Computed values

| compound | symmetry | theory | result |
|---|---|---|---|
| Ca₄AgAu₃ | I4/mmm | DFT-r2SCAN | states at Fermi level with spin-orbit coupling 0.64 per eV per atom |
| CuAs₇PS₇Br | P2₁/c | r2SCAN+rVV10 | field gradient Vzz (Br) 11.8 ×10²¹ V/m²; field gradient's asymmetry (Br) 0.26; quadrupole coupling size (Br) 88.2 MHz; highest NQR line (Br) 44.6 MHz |